At the LDA level, ZnInBiTe (space group R3m) shows a mean atomic volume of 33 Å³ per atom.